Simulation summary

1. atomic H on Cl/Si(111) with a single Cl bonded to each top Si atom, coverage 0.87 per nm², reacted: HCl (with Cl from the surface, unbound): HSE06-D3//r2SCAN+rVV10 (remark: not checked against measurements; other products may be lower) reaction energy for chemisorption from the gas, with reaction at the surface (negative = exothermic) -0.65 eV
2. GeH4 adsorbed on bare CoSi2(111), ending in a Si-Co-Si trilayer, coverage 0.91 per nm², reacted: split into GeH2 (on Co and Si) and 2 × H (on Si), 2 Ge-H bonds opened: rev-vdW-DF2 (remark: not checked against measurements; other products may be lower) reaction energy for chemisorption from the gas, with reaction at the surface (negative = exothermic) -1.64 eV
3. F2 on clean Mo(110), coverage 0.89 per nm², reacted: split into 2 × F (on Mo), 1 F-F bond opened: vdW-DF2 (remark: the same calculation in r2SCAN+rVV10 missed its lab check) reaction energy for chemisorption from the gas, with reaction at the surface (negative = exothermic) -8.10 eV
4. HfBr4 adsorbed on hydroxylated m-HfO2(-111), 2.3 terminal + 2.3 bridging OH nm⁻², coverage 0.76 per nm², reacted: split into HfBr3 (on Hf and O) and Br (on Hf), 1 Br-Hf bond opened: r2SCAN+rVV10 (remark: not checked against measurements; other products may be lower) reaction energy for chemisorption from the gas, with reaction at the surface (negative = exothermic) -3.33 eV
5. CF2/OH:4H-SiC(0001), with each top-layer Si bonded to a single OH, coverage 1.02 per nm², reacted: CHF2 (with H from the surface, on O): ωB97M-V//r2SCAN+rVV10 (remark: not checked against measurements; an idealized termination; other products may be lower) reaction energy for chemisorption from the gas, with reaction at the surface (negative = exothermic) -2.41 eV
6. SiHCl3 adsorbed on bare θ-TaN(0001), ending in Ta, coverage 1.12 per nm², reacted: split into SiH (on Ta) and 3 × Cl (on Ta), 3 Si-Cl bonds opened: r2SCAN+rVV10 (remark: this method missed its lab check; the surface is metastable, as it has a lower form; other products may be lower) reaction energy for chemisorption from the gas, with reaction at the surface (negative = exothermic) -7.56 eV
7. CF/α-cristobalite SiO2(101), single-silanol density 4.9 nm⁻², coverage 0.61 per nm², reacted: CHOF (with OH from the surface, on Si): ωB97M-V//r2SCAN+rVV10 (remark: the same calculation in r2SCAN+rVV10 missed its lab check; other products may be lower) reaction energy for chemisorption from the gas, with reaction at the surface (negative = exothermic) -1.75 eV
8. adsorption structure of TiCl4 on bare, non-hydroxylated m-ZrO2(001), coverage 0.93 per nm², reacted: split into TiCl3 (on O and Zr) and Cl (on Zr), 1 Ti-Cl bond opened: rev-vdW-DF2//r2SCAN+rVV10 (remark: not checked against measurements; the surface is metastable, as it has a lower form; other products may be lower) reaction energy for chemisorption from the gas, with reaction at the surface (negative = exothermic) -3.43 eV